Computed values

dimolybdenum nitride [I41/amd], suspended (101)-oriented film, 0.37 nm in thickness,, 6 atomic layers, both faces Mo-terminated and cut 0.94 Å above the next Mo/N layer, 300 K, current along [010]
functional: r2SCAN
remark: not checked against measurements; magnetic here, unlike the bulk, perhaps spuriously
conductance per unit width in the ballistic limit (Fermi energy shifted by -0.2 eV): 3.27 G₀/nm
conductance per unit width in the ballistic limit (Fermi energy shifted by -0.1 eV): 3.00 G₀/nm
conductance per unit width in the ballistic limit (Fermi energy shifted by +0.1 eV): 3.11 G₀/nm
conductance per unit width in the ballistic limit (Fermi energy shifted by +0.2 eV): 2.70 G₀/nm

Cl-terminated Si(111) with one Cl per top-layer Si atom, etch step F(g) → F (on its neighbour Si), with the surface's Si-Si parted (the first reaction of F• near the Si-Si back bond of (*Si)2SiCl2; once the site has reacted with 1 Cl2), 1.15 nm² cell
functional: r2SCAN+rVV10
remark: not checked against measurements; an adsorbed atom starts beneath the surface; includes the strain of a crowded layer
reaction energy ΔE_r from the isolated reactants to the product: -3.61 eV

3-atom Co cluster on α-cristobalite SiO2(101) at 4.9 F nm⁻², unreacted with the surface
functional: PBEsol
remark: the same calculation in r2SCAN+rVV10 missed its lab check; rests on an intact structure that is metastable against reacting with the surface; the flat form isn't level
energy of the heaped or upright form less the flat-lying form: 0.06 eV

clean amorphous InGaZnO4, N atom (in C10H30N5Ta; bonded to 2 C and Ta, and to Ga of the surface; one of 2 alike) of reacted Ta(NMe2)5 (split into C8H24N4Ta (on Ga and O) and C2H6N (on Ga)), coverage 0.86 per nm²
functional: r2SCAN on r2SCAN+rVV10 geometries
remark: one small patch, and a learned potential made the glass; other products may be lower
Bader atomic charge q(N) in the electronic ground state: -1.26 e
N Bader charge (core-hole state, incl. hole charge): -1.19 e
Bader electrons gained by the adsorbate upon core-hole creation (overestimates the charge transfer): 0.24
peak-to-peak variation of the initial-state nitrogen 1s shift among like atoms: 0.11 eV

the reaction Ti(CH3NCH2)(N(CH3)2)* → Ti(N(CH3)2)* + CH3NCH2* on Si-terminated C49-TiSi2(021) (axes a < c < b)
functional: harmonic transition-state theory on r2SCAN+rVV10//rev-vdW-DF2
remark: the same calculation in rev-vdW-DF2 missed its lab check on barriers
log10 of the forward rate constant in s⁻¹ at 200 °C: 2.9
log10 of the forward rate constant in s⁻¹ at 300 °C: 4.8
log10 of the forward rate constant in s⁻¹ at 400 °C: 6.1
log10(k_rev/s⁻¹) at 300 °C, per site at unit coverages: 4.6

gaseous Rh(MeCp)(CO), name: carbonyl(methylcyclopentadienyl)rhodium
functional: ωB97X-D3(BJ)
remark: a ground state's spin is unsure
Hirshfeld charge of the rhodium atom: 0.21 e
Hirshfeld partial charge of the methylcyclopentadienyl (MeCp) ligand: -0.08 e
sum of Hirshfeld atomic charges over the CO ligand: -0.13 e

gas-phase reaction GaF3(PMe3) → GaF3 + PMe3
functional: ωB97M-V//PBE0-D3(BJ)
remark: this method missed its lab check
enthalpy of bond dissociation at 298 K: 156.2 kJ/mol
ΔG_r at 298 K and 1 bar: 113 kJ/mol
ΔG_r at 500 K and 1 bar: 81 kJ/mol
ΔG_r at 700 K and 1 bar: 49 kJ/mol

aqueous oxidation of the Si-H bond of Si(NH2)3-H (a cluster model of hydrogen-rich nitride or polysilazane) by HO2⁻, 3 further explicit waters, etchant at 1 mol/L, multistep oxidation
functional: LC-ωPBE-D3(BJ)/SMD//B3LYP-D4
remark: this method missed its lab check; the change with temperature is unreliable
log10 k (Eyring, per bond, k in s⁻¹, 80 °C, 1 M etchant): -1.9

Ca2SnGe2 [P4/mbm], r2SCAN structure
functional: PBEsol + Boltzmann transport with a constant mean free path
remark: the same calculation in r2SCAN missed its lab check
ordinary R_H (B ∥ a, B → 0, 295 K): -0.311 ×10⁻¹⁰ m³/C
normal Hall coefficient at 295 K in a weak magnetic field parallel to c (negative for n-type conduction): 7.79 ×10⁻¹⁰ m³/C
direction-averaged initial slope dρ_H/dB of the ordinary Hall resistivity at 295 K (negative if electron-like): 2.39 ×10⁻¹⁰ m³/C

lanthanum-doped tetragonal HfO2 (space group P42/nmc) with La on 12.5% of its cation sites and compensating vacancies on 3.12% of its O sites, clamped to the polar phase's (111) plane at +2% biaxial strain, in its own lowest orientation, one quasi-random Hf28La4O62 cell
functional: LDA
remark: not checked against measurements; the tetragonal cell is distorted, and is tetragonal only on average
pseudocubic short-axis length: 5.119 Å
intermediate pseudocubic lattice parameter: 5.119 Å
largest of the three pseudocubic cell lengths: 5.165 Å

gas-phase ion-pair formation e⁻ + Rh(hfac)(C2H4) → Rh(C2H4)⁺ + hfac⁻ + e⁻, hfac: hexafluoroacetylacetonato
functional: r2SCAN-D4//ωB97X-D3(BJ)
remark: not checked against measurements
thermochemical threshold at 0 K: 7.11 eV

OH-terminated amorphous HfO2 (6.7 OH nm⁻²), reaction AsH3 → AsH2* + H*, 1.19 nm² cell
functional: r2SCAN+rVV10
remark: one patch of a glass that a learned potential made
As–O separation at the saddle point for the bond that forms: 2.01 Å
H–Hf separation at the saddle point for the bond that forms: 2.00 Å
As–H separation at the saddle point for the bond that breaks: 1.78 Å
lower bound on the saddle-point imaginary frequency: 284 cm⁻¹

gas-phase reaction [Mo(OMe)5]2 → 2 Mo(OMe)5
functional: PBE0-D3(BJ)
remark: not checked against measurements; a ground state's spin is unsure
heat of dissociation at 298 K: 111.2 kJ/mol
molar reaction entropy Δ_rS_m at 298 K and 1 bar: 256 J/(mol K)

near-interface O vacancy in Al2O3/GaN(0001), 4.7 Å into the amorphous Al2O3 from interface 2, the N face, (000-1), of GaN against Al2O3, total charge +1, reaction: H in the O vacancy → the vacancy + H on a nearby anion
functional: r2SCAN
remark: one path at one site in one model; not checked against measurements
forward energy barrier: 3.23 eV
activation energy of the reverse reaction: 0.23 eV
reaction energy, ΔE: 3.00 eV

rutile GeO2 [P42/mnm], Ga on Ge's site, charge -1, no free-carrier scattering, 1e20 defects/cm³, 300 K, relaxation-time approximation
functional: PBEsol (partly with r2SCAN force constants) + T-matrix and Boltzmann transport
remark: the same calculation in r2SCAN missed its lab check on dopants that give free carriers; the defect's scattering is probably a little low
frequency at which the cumulative κ_L reaches 50% of its total: 3.9 THz
MFP at the 50% point of the phonon thermal conductivity accumulation function: 60 nm

(111) surface of iridium with 25% of its fcc hollows occupied by oxygen in a 2×2 superstructure, C atom (bonded to 3 H and Si; C-Si 1.86 Å; one of 5 alike) of intact adsorbed SiMe3(NHSiMe3), coverage 0.98 per nm²
functional: RPBE ΔSCF on r2SCAN+rVV10 geometries
remark: its lab check passed, but had no case like this
Fermi-referenced C 1s XPS binding energy calibrated to a single measured peak: 283.63 eV

the reaction Al(acac)I2* → AlI2* + acac* on Al-terminated θ-CuAl2(001), acac: acetylacetonate
functional: r2SCAN+rVV10//rev-vdW-DF2
remark: the same calculation in rev-vdW-DF2 missed its lab check; an adsorbate has partly split; DFT didn't follow the whole path
activation energy (E_a) relative to the adsorbed reactant state: 0.93 eV

reaction Pt(CH3)(Cp)* → Pt(Cp)* + CH3* on Si-terminated PtSi(011) (axes b < a < c)
functional: harmonic transition-state theory on r2SCAN+rVV10//rev-vdW-DF2
remark: the same calculation in rev-vdW-DF2 missed its lab check on barriers; the saddle is mainly another motion than the bond's breaking
log10(k_rev/s⁻¹) at 300 °C, per site at unit coverages: -2.9

beta-gallium oxide, Si_Ga, charge +1, at a 4-fold site of Ga, Cs symmetry, local vibrational mode: the 3rd highest of 4
functional: HSE06 at r2SCAN's lattice
remark: its lab check passed, but had no case like this; may lie within the host's longitudinal optical band
harmonic wavenumber: 864 cm⁻¹

clean Cu(111), surface Cu atom (bonded to 9 Cu, and to Si of the adsorbate; level with the adsorbate-free surface's top heavy atom; Cu-Cu 2.49 to 2.58 Å, Cu-adsorbate Si 2.31 Å; one of 2 alike) beside the adsorbed product of the step SiMe3* → SiMe2* + Me* (earlier: SiMe3(NMe2) dissociates at its bond to NMe2), coverage 1.14 per nm²
functional: r2SCAN ΔSCF on r2SCAN+rVV10 geometries
remark: its lab check passed, but had no case like this; the product may have lower forms
Fermi-referenced Cu 2p3/2 XPS binding energy calibrated to a single measured peak: 933.06 eV
Cu 2p3/2 core-level shift with respect to the substrate line: 0.26 eV
initial-state component of the Cu 2p3/2 binding energy shift with respect to the substrate line: 0.38 eV
core-hole screening contribution to the Cu 2p3/2 BE shift relative to the substrate signal: -0.12 eV

clean Ru(0001), N atom (bonded to 3 H, and to Ru of the surface) of intact adsorbed NH3, coverage 0.99 per nm²
functional: RPBE ΔSCF on r2SCAN+rVV10 geometries
remark: not checked against measurements
work-function-corrected N 1s binding energy shift vs. N with 3 bonded H neighbours in NH3 vapour (Φ of the adsorbate-free surface added): -0.75 eV

gas-phase dissociation Si(OH)(OMe)2⁺ → Si(OMe)2⁺ + OH
functional: ωB97M-V//ωB97X-D3(BJ)
remark: not checked against measurements
fragmentation energy at 0 K: 5.65 eV

gas-phase reaction TaI5 + H2O → TaI4(OH) + HI
functional: transition-state theory on ωB97M-V//PBE0-D3(BJ)
remark: not checked against measurements; the barrier from the reactants' complex may be much higher
log10 k_eff (s⁻¹) per molecule at 100 Pa co-reactant pressure and 200 °C: 0.9
log10 k_eff (s⁻¹) per molecule at 100 Pa co-reactant pressure and 300 °C: 1.2
log10 k_eff (s⁻¹) per molecule at 100 Pa co-reactant pressure and 400 °C: 1.4

anatase TiO2:Ca,Ta (1 Ca and 2 Ta at Ti sites, 8-formula-unit cell), lowest arrangement found, stress-free, space group P1
functional: r2SCAN+rVV10
remark: not checked against measurements
O character of the VBM: 0.97
Ti character of the CBM: 0.88
Ta character of the CBM: 0.08